DFT results

With r2SCAN+rVV10//rev-vdW-DF2, we obtain for the elementary step RhH(CO)2* + H* → Rh(CO)2* + H2* on Rh(111) (remark: this method puts whole depositions too far uphill; the slab's lower magnetic state isn't used) a reaction energy (each species adsorbed separately) of 0.47 eV.

Calculations on the reaction AlCpCl* → Al(Cp)* + Cl* on Al-terminated γ-TiAl(110) with RPBE//rev-vdW-DF2 yield an activation barrier from the adsorbed reactant of 0.26 eV.

Calculations on an isolated pair of neutral Be and Se atoms (lowest electronic state found, relative to the separate atoms) with scalar-relativistic r2SCAN (remark: not checked against measurements) yield an interaction energy (0.8 Å apart) of 67.82 eV, an interaction energy (0.9 Å apart) of 44.34 eV, an interaction energy (1 Å apart) of 28.99 eV, an interaction energy (1.1 Å apart) of 18.22 eV, an interaction energy (1.2 Å apart) of 10.55 eV and an interaction energy (1.3 Å apart) of 5.207 eV.

With HSE, we obtain for SrZn5 [P6/mmm] (r2SCAN structure) a ballistic conductance per area (across the (0001) plane) of 0.579 ×10¹⁵ S/m², a ballistic conductance per area (across the (10-10) plane) of 0.538 ×10¹⁵ S/m², a ballistic conductance per area (across the (11-20) plane) of 0.567 ×10¹⁵ S/m² and a ballistic conductance per area (across the (10-11) plane) of 0.642 ×10¹⁵ S/m².